Simulation summary

Task: estimate the HISS result for O interstitial defect in a low-density amorphous InGaZnO₄ network (4.75 g cm⁻³) (at a site where it rests at charge 0 as a peroxide ion, with O bonded to Zn at 1.96 Å, Ga at 2.13 Å, and O bonded to Zn at 2.02 Å, In at 2.16 Å, Fermi level at the conduction band minimum, against ½O2) (remark: a learned potential made the glass; not checked against measurements, and a related check on crystals missed; one site in one model).
Answer: formation energy in charge state 0 0.84 eV and formation energy in charge state -2 -1.67 eV

Q: What does rev-vdW-DF2 give for the dissociation of adsorbed BO into adsorbed B and O on Al/Ir-terminated IrAl(110) (remark: not checked against measurements)?
A: The reaction energy at infinite separation of the adsorbed species is 0.95 eV.

Task: estimate the rev-vdW-DF2 result for the reaction Ru(dmbd)* + O* → Ru(CH3C(CH)C(CH2)CH3)* + OH* on Ru(0001) (dmbd: 2,3-dimethylbutadiene) (remark: this method puts whole depositions too far uphill).
Answer: reaction energy at infinite separation of the adsorbed species 0.51 eV

Q: What does RPBE on rescaled rev-vdW-DF2 geometries give for N in place of one Al atom 1.1 Å below the Al-terminated Al3Ta(110) surface (N relaxes off the site) (remark: the same calculation in rev-vdW-DF2 missed its lab check on pure metals; metastable, as a structure with a displaced host atom lies lower)?
A: The substitution energy of N for Al (N referenced to gas-phase NH₃ minus 3/2 H₂, Al to solid Al) is 2.69 eV and the segregation energy ΔE_seg referenced to a like site 4.0 Å beneath the surface (negative values favour this site) is 0.51 eV.

Q: What does CCSD(T)//ωB97X-D3(BJ) give for the gas-phase dissociative ionization e⁻ + SiH2(NEt2) → SiH2 + NEt2⁺ (rearranged) + 2 e⁻ (remark: not checked against measurements)?
A: The thermochemical threshold Eth(0 K) is 8.05 eV.

Q: What does PBEsol on r2SCAN geometries give for the recoil ejection of SiCl from the surface of p(2×2)-reconstructed Si(100) slab (initially adsorbate-free, tilted dimers) with HCl added at an areal density of 0.8 nm⁻² (kick along the outward normal to the group SiCl as a whole, which has 3 Si-Si bonds to the surface and whose Si lies 1.94 Å below the highest atom, 1.18 nm² cell at 0 K) (remark: the same calculation in r2SCAN missed its lab check on differences between elements' cohesive energies)?
A: The energy cost of removing a neutral SiCl group with both fragment and surface held rigid is 6.30 eV.

Task: estimate the binary-encounter-Bethe (BEB) theory on Hartree-Fock orbitals with an ωB97M-V threshold result for gaseous Ta(SiMe3)F4 (name: tetrafluoro(trimethylsilyl)tantalum) (remark: not checked against measurements; Hartree-Fock's electronic state may differ from DFT's).
Answer: maximum total ionisation cross section by electron impact 18.1 Å² and electron energy at the ionization cross section maximum 88 eV

Task: estimate the ωB97X-D3(BJ) result for gaseous Bi(vinyl)⁻ (doublet, anion of: vinylbismuth).
Answer: Bi Hirshfeld charge -0.58 e, vinyl group Hirshfeld charge -0.42 e, spin population (Hirshfeld) of the bismuth atom 0.94 and vinyl ligand spin population (Hirshfeld analysis) 0.06

Q: What does detailed balance with unit sticking on rev-vdW-DF2 give for CH₃CHCH₂ adsorbed on Si-terminated t-WSi₂(112) (remark: this method missed its lab check on binding energies)?
A: The log10(k_des/s⁻¹) at 200 °C is 4.4, the log10(k_des/s⁻¹) at 300 °C is 6.7 and the log10(k_des/s⁻¹) at 400 °C is 8.3.

Task: estimate the r2SCAN+rVV10 result for the reaction O-H* + Ir(acac)3 → O-Ir(acac)2* + Hacac (first ligand exchange) on monoclinic HfO₂(1̄11) ALD starting surface with 2.3 terminal hydroxyls and 2.3 bridging hydroxyls (OH) per nm² (1.31 nm² cell) (remark: a structure isn't fully relaxed; crowded by its periodic images).
Answer: zero-point correction to ETS, with the separated reactants as the zero of energy -0.02 eV

Q: What does B2GP-PLYP-D3(BJ)//ωB97X-D3(BJ) give for the dissociative attachment process e + BCl₃(AsH₃) → Cl + BCl₂(AsH₃)⁻ in the gas phase (remark: not checked against measurements)?
A: The thermochemical threshold Eth(0 K) is 3.49 eV.

Task: estimate the ωB97X-D3(BJ) result for gaseous PbOCl⁻ (singlet, anion of: chlorooxolead).
Answer: Pb–O distance 1.938 Å, Pb–Cl distance 2.663 Å and θ(Cl–Pb–O) 106 deg

Task: estimate the r2SCAN result for an O atom (bonded to 1 Ga and 3 Zn; 3.79 Å from the defect) at interstitial H (charge -1; as a hydroxyl; nearest metals Zn at 2.4 Å, Zn at 2.5 Å, Ga at 2.8 Å, Ga at 2.9 Å and Zn at 2.9 Å) in amorphous multicomponent oxide with In, Ga and Zn cations in a mole ratio of 1:3:6 (remark: not checked against measurements; a learned potential made the glass; it may ionize in a larger cell; metals trap two of the electrons, and in HSE06 such forms are almost never as stable as charge +1; without the cell's charged background, about 0.2 eV higher per unit of positive charge; with the core hole its sign may differ).
Answer: initial-state O 1s core-level shift (CLS) from the mean O binding energy in the defect-free film 0.28 eV and initial-state oxygen 1s core-electron binding energy minus that of the same atom without the defect 0.08 eV

Task: estimate the RPBE//rev-vdW-DF2 result for the reaction Mo((CH3)3CN)2(N(CH3)2)2* + O* → Mo(CH3C(CH2)(CH3)N)((CH3)3CN)(N(CH3)2)2* + OH* on Mo(321).
Answer: activation barrier with respect to the separately adsorbed reactants 2.38 eV

Q: What does HSE06 (relaxed in HSE06) give for a substitutional fluorine impurity (F_O) in an amorphous oxide of In and Ga in the atomic ratio 1:1 (at an O site originally bonded to In at 2.05 Å, In at 2.06 Å, In at 2.09 Å) (remark: a learned potential made the glass; not checked against measurements; one site in one model; the ion has left its site, so it's more like an interstitial near a neutral vacancy)?
A: The (+/-) level's depth below the conduction band minimum is -0.53 eV.

Q: What does harmonic transition-state theory on RPBE//rev-vdW-DF2 give for the reaction star-C4* → CCC* + C* on Si-terminated NbSi2(10-12) (star-C4: three bare carbon atoms around a fourth) (remark: the surface itself rearranges)?
A: The log10 of the rate constant of the forward reaction in s⁻¹ at 200 °C is 4.0, the log10 of the rate constant of the forward reaction in s⁻¹ at 300 °C is 5.7 and the log10 of the rate constant of the forward reaction in s⁻¹ at 400 °C is 6.9.